{"formula": "tetragonal ScCoIrB2", "sg": "I-4m2, tetragonal", "xc": "r2SCAN", "imaginary part of the dielectric constant due to interband transitions at 3 eV": 15, "imaginary part of the dielectric constant due to interband transitions at 5 eV": 8.5}
{"formula": "tetragonal SrSc4Ni5", "sg": "P4/mmm, tetragonal", "xc": "r2SCAN", "imaginary part of the dielectric constant due to interband transitions at 3 eV": 10, "imaginary part of the dielectric constant due to interband transitions at 5 eV": 9.0}
{"formula": "monoclinic WRh4Ir2", "sg": "C2/m, monoclinic", "xc": "r2SCAN", "imaginary part of the dielectric constant due to interband transitions at 0.5 eV": 214, "imaginary part of the dielectric constant due to interband transitions at 0.75 eV": 127, "imaginary part of the dielectric constant due to interband transitions at 1 eV": 89, "imaginary part of the dielectric constant due to interband transitions at 1.25 eV": 74, "imaginary part of the dielectric constant due to interband transitions at 1.5 eV": 56, "imaginary part of the dielectric constant due to interband transitions at 2 eV": 38}
{"formula": "tetragonal Sc4Au2O", "sg": "I4/mmm, tetragonal", "xc": "r2SCAN", "imaginary part of the dielectric constant due to interband transitions at 3 eV": 9.2, "imaginary part of the dielectric constant due to interband transitions at 5 eV": 6.7}
{"formula": "tetragonal La3RhTe2", "sg": "I4/mmm, tetragonal", "xc": "r2SCAN+rVV10", "imaginary part of the dielectric constant due to interband transitions at 3 eV": 9.4, "imaginary part of the dielectric constant due to interband transitions at 5 eV": 11}
{"formula": "tetragonal Ca2PdZn3Ga4", "sg": "P-4m2, tetragonal", "xc": "r2SCAN", "imaginary part of the dielectric constant due to interband transitions at 0.5 eV": 81, "imaginary part of the dielectric constant due to interband transitions at 0.75 eV": 38, "imaginary part of the dielectric constant due to interband transitions at 1 eV": 22, "imaginary part of the dielectric constant due to interband transitions at 1.25 eV": 17, "imaginary part of the dielectric constant due to interband transitions at 1.5 eV": 22, "imaginary part of the dielectric constant due to interband transitions at 2 eV": 13}
{"formula": "tetragonal WFeNi2", "sg": "I4/mmm, tetragonal", "xc": "r2SCAN", "imaginary part of the dielectric constant due to interband transitions at 3 eV": 29, "imaginary part of the dielectric constant due to interband transitions at 5 eV": 10}
{"formula": "V2WAl", "sg": "P4/mmm", "xc": "r2SCAN", "imaginary part of the dielectric constant due to interband transitions at 3 eV": 18, "imaginary part of the dielectric constant due to interband transitions at 5 eV": 13}
{"formula": "Zr4PdZn", "sg": "I422", "xc": "r2SCAN", "imaginary part of the dielectric constant due to interband transitions at 0.5 eV": 130, "imaginary part of the dielectric constant due to interband transitions at 0.75 eV": 76, "imaginary part of the dielectric constant due to interband transitions at 1 eV": 52, "imaginary part of the dielectric constant due to interband transitions at 1.25 eV": 40, "imaginary part of the dielectric constant due to interband transitions at 1.5 eV": 30, "imaginary part of the dielectric constant due to interband transitions at 2 eV": 18}
{"formula": "CaAgZnAl", "sg": "F-43m", "xc": "r2SCAN", "imaginary part of the dielectric constant due to interband transitions at 3 eV": 8.3, "imaginary part of the dielectric constant due to interband transitions at 5 eV": 5.3}
{"formula": "orthorhombic La2Pd3Ge", "sg": "Fmmm, orthorhombic", "xc": "r2SCAN", "imaginary part of the dielectric constant due to interband transitions at 0.5 eV": 70, "imaginary part of the dielectric constant due to interband transitions at 0.75 eV": 47, "imaginary part of the dielectric constant due to interband transitions at 1 eV": 36, "imaginary part of the dielectric constant due to interband transitions at 1.25 eV": 26, "imaginary part of the dielectric constant due to interband transitions at 1.5 eV": 19, "imaginary part of the dielectric constant due to interband transitions at 2 eV": 14}
{"formula": "tetragonal CrPdPt2", "sg": "P4/mmm, tetragonal", "xc": "r2SCAN", "imaginary part of the dielectric constant due to interband transitions at 3 eV": 12, "imaginary part of the dielectric constant due to interband transitions at 5 eV": 7.3}
{"formula": "orthorhombic Tl3SbO7", "sg": "Cmcm, orthorhombic", "xc": "r2SCAN", "imaginary part of the dielectric constant due to interband transitions at 0.5 eV": 0.64, "imaginary part of the dielectric constant due to interband transitions at 0.75 eV": 0.43, "imaginary part of the dielectric constant due to interband transitions at 1 eV": 0.59, "imaginary part of the dielectric constant due to interband transitions at 1.25 eV": 1.2, "imaginary part of the dielectric constant due to interband transitions at 1.5 eV": 1.8, "imaginary part of the dielectric constant due to interband transitions at 2 eV": 2.3}
{"formula": "LaIr2In5", "sg": "Immm", "xc": "r2SCAN", "imaginary part of the dielectric constant due to interband transitions at 3 eV": 14, "imaginary part of the dielectric constant due to interband transitions at 5 eV": 9.3}
{"formula": "rhombohedral MgRh2Sn4", "sg": "R-3m, rhombohedral", "xc": "r2SCAN", "imaginary part of the dielectric constant due to interband transitions at 3 eV": 11, "imaginary part of the dielectric constant due to interband transitions at 5 eV": 8.1}
{"formula": "In4Bi3", "sg": "R-3", "xc": "r2SCAN+rVV10", "imaginary part of the dielectric constant due to interband transitions at 0.5 eV": 124, "imaginary part of the dielectric constant due to interband transitions at 0.75 eV": 96, "imaginary part of the dielectric constant due to interband transitions at 1 eV": 67, "imaginary part of the dielectric constant due to interband transitions at 1.25 eV": 54, "imaginary part of the dielectric constant due to interband transitions at 1.5 eV": 44, "imaginary part of the dielectric constant due to interband transitions at 2 eV": 31}